Computed values

We ran r²SCAN+rVV10 on Bi 6-atom cluster on dimerized Si(100)-(2×1) carrying a single H on every dimer atom (best structure from the search, no reaction with the substrate) (remark: this method missed its lab check) and found that its Eb = (E_slab + n E_atom − E_cluster/slab)/n is 2.08 eV and its fragmentation energy, N → 4 + 2 atoms, both fragments adsorbed is 1.63 eV.
When Ni3 cluster on freestanding monolayer MoS2 with one in 16 top S atoms missing (best structure from the search, no reaction with the substrate) is calculated with rev-vdW-DF2 (remark: the same calculation in r2SCAN+rVV10 missed its lab check; the program warned about an electronic state), the Eb = (E_slab + n E_atom − E_cluster/slab)/n is 3.99 eV.
We ran rev-vdW-DF2 on a 2-atom Sn cluster on monolayer WSe2 (lowest form found, unreacted with the surface) (remark: the same calculation in r2SCAN+rVV10 missed its lab check; the program warned about an electronic state) and found that its Eb = (E_slab + n E_atom − E_cluster/slab)/n is 1.88 eV.
When a cluster of 2 Sn atoms on the bare MgO(100) surface (best structure from the search, no reaction with the substrate) is calculated with rev-vdW-DF2 (remark: the same calculation in r2SCAN+rVV10 missed its lab check; the program warned about an electronic state), the Eb = (E_slab + n E_atom − E_cluster/slab)/n is 2.25 eV.
We ran RPBE on a cluster of 6 Mn atoms on the clean Ti termination of TiN(111) (best structure from the search, no reaction with the substrate) (remark: the same calculation in r2SCAN+rVV10 missed its lab check; a larger cell may hold a lower, longer shape; the slab's magnetism may be an artefact) and found that its Eb = (E_slab + n E_atom − E_cluster/slab)/n is 3.05 eV, its fragmentation energy, N → 4 + 2 atoms, both fragments adsorbed is 0.97 eV and its fragmentation energy, N → 3 + 3 atoms, both fragments adsorbed is 0.50 eV.
When a 4-atom Co cluster on bare monoclinic HfO2(-111) (lowest form found, unreacted with the surface) is calculated with HSE06+D3(BJ)//r²SCAN+rVV10 (remark: the same calculation in r2SCAN+rVV10 missed its lab check; the program warned about an electronic state), the Eb = (E_slab + n E_atom − E_cluster/slab)/n is 2.32 eV and the fragmentation energy, N → 2 + 2 atoms, both fragments adsorbed is 0.78 eV.
We ran r²SCAN+rVV10 in VASP on Rh_4 cluster adsorbed on Cu(111) (best structure from the search, no reaction with the substrate) (remark: this method missed its lab check) and found that its Eb = (E_slab + n E_atom − E_cluster/slab)/n is 4.47 eV.
When a 2-atom Sn cluster on α-cristobalite SiO2(101) with 4.9 F per nm² (lowest form found, unreacted with the surface) is calculated with DFT-PBEsol (remark: the same calculation in r2SCAN+rVV10 missed its lab check; the program warned about an electronic state), the Eb = (E_slab + n E_atom − E_cluster/slab)/n is 1.47 eV.
We ran DFT-PBEsol on a 4-atom Pt cluster on Ru(0001) (lowest form found, unreacted with the surface) (remark: the same calculation in r2SCAN+rVV10 missed its lab check; a larger cell may hold a lower, longer shape; the program warned about an electronic state) and found that its Eb = (E_slab + n E_atom − E_cluster/slab)/n is 6.15 eV.
When Sn_3 cluster on the clean α-Al2O3(0001) surface (best structure from the search, no reaction with the substrate) is calculated with rev-vdW-DF2 (remark: the same calculation in r2SCAN+rVV10 missed its lab check; the program warned about an electronic state), the Eb = (E_slab + n E_atom − E_cluster/slab)/n is 2.86 eV.